Calculated properties

## rhombohedral Zr2Ti4NbN7 (space group R-3m)
r²SCAN results
ΔHf: -1.79 eV atom⁻¹